1. SiSn in Pmma, -3% uniaxial strain along [010]: GFN1-xTB (tight binding) atomic volume 27 A^3/atom